Sr₂Sc₂(B₂O₅)(BO₃)₂ (#2), nitrogen-for-oxygen substitution, crystallographic site 1a located at 0, 0, 0 by r2SCAN with HSE06 band edges (remark: further charges may be stable) → unpaired electrons (charge 0) 1, unpaired electrons (charge -1) 0.00
ZnO2 (Pa-3), F on O's site by r2SCAN with HSE06 band edges (remark: further charges may be stable) → unpaired electrons (charge 0) 1, unpaired electrons (charge -1) 0.00
Te₃SeO₈ (#2), missing selenium atom by r2SCAN+rVV10 with HSE06 band edges (remark: further charges may be stable; From another starting structure this defect rearranged the whole cell, so a lower form exists, its energies are upper limits, and its levels may be wrong) → unpaired electrons (charge +1) 1, unpaired electrons (charge 0) 2, unpaired electrons (charge -2) 0.00, unpaired electrons (charge -4) 0.00
zinc gallium aluminum oxide (ZnGaAlO₄) (#74), magnesium-for-gallium substitution by r2SCAN with HSE06 band edges (remark: further charges may be stable) → unpaired electrons (charge 0) 1, unpaired electrons (charge -1) 0.00